With PBE+D3(BJ), we obtain for a sheet of W2Se3S in Cm (1 layer) a calculated band-gap energy of 1.67 eV.